Simulation summary

When N trapped at a vacancy of Si in Mo3Si [Pm-3n] (N next to 4 Mo, one Mo atom moved from its own site to a site of Si) is calculated with r2SCAN, the closest N-Mo contact is 1.98 Å and the N offset from the closest perfect-lattice Mo position (a vacancy) is 1.21 Å.